HSE06 with spin–orbit coupling predicts that Bi2Ba2O7 in Imma has a ni(900 K) of 1.4e+16 per cm³.